Simulation summary

With PBEsol, we obtain for a neutral native tellurium interstitial ($\mathrm{Te_{i}}$) in hexagonal Al1 Te2 Y6 (space group P$\bar{6}$2m, no. 189) (relative to the pure elements, supercell of 27 atoms) a defect formation enthalpy ΔH$_{f}$ of -0.39 eV. With MACE-MPA-0 (machine-learned potential), we obtain for monoclinic Au3 Pd4 Ta2 (space group C2/m, no. 12) a shear modulus (VRH average) of 73.17 GPa, an E$_{VRH}$ of 195.7 GPa, a ν$_{H}$ of 0.338, an isotropic aggregate V$_{P}$ of 4.379 km s⁻¹, a speed of sound (shear waves, polycrystal) of 2.168 km s⁻¹ and a θ$_{D}$ from the mean sound velocity of 285.5 K. With HSE06, we obtain for iron on the silicon site (FeSi) in tetragonal Ba3 O5 Si1 (space group I4/mcm, no. 140) (1 out of 4) (remark: doubtful: it includes the strain energy of another functional's geometry) a substitutional energy of 6.32 eV. Calculations on ZrTe2 (space group P63mc) with HSE06+D3(BJ) yield a DOS near E$_{F}$ (about ±0.2 eV) of 0.170 states/eV per atom. With SevenNet-l3i5 (machine-learned potential), we obtain for monoclinic Mo1 S3 W1 (space group Pm, no. 6) an average volume per atom of 16.7 Å³/atom. Calculations on tetragonal Ba1 Co1 Ge1 (space group P4/nmm, no. 129) with r2SCAN (remark: doubtful: the cells may be in different spin or electronic states, so their differences needn't come from the stated change) yield a DOS near E$_{F}$ (about ±0.4 eV) of 0.687 states/eV per atom. With r²SCAN+D3(BJ), we obtain for the orthorhombic Ba1 Cl4 Pd1 (010) surface (space group Pbcn, no. 60) (t$_{film}$ = 12.4 Å) an IP of 5.79 eV. With r2SCAN, we obtain for Ga substituting for Al in Fe2CoAl (space group F-43m) (1 in 8) (remark: doubtful) a substitutional energy of 0.37 eV. Calculations on tetragonal Mo1 Si1 (space group P4/nmm, no. 129) with r²SCAN-L yield a DOS near E$_{F}$ (about ±0.4 eV) of 0.366 states/eV per atom. Calculations on a neutral oxygen vacancy defect (VO) (site 2 of 3) in monoclinic La4 O4 Sb3 (space group C2, no. 5) (cell size N$_{atoms}$ = 33) with PBEsol yield an average outward displacement of the defect's nearest neighbors of 0.200 Å and a maximum displacement of a host atom from its unrelaxed position of 0.210 Å. Calculations on the orthorhombic Cu1 Hf6 Zn5 (001) surface (space group Immm, no. 71) (t$_{film}$ = 13.8 Å) with HSE03 (remark: doubtful: it includes the strain energy of another functional's geometry) yield a surface formation energy of 1.86 J/m2. With PBEsol, we obtain for the (100) surface of Pb3CdS4 (space group Imm2) (10.1 Å film) a computed lowest direct bandgap of 0.839 eV.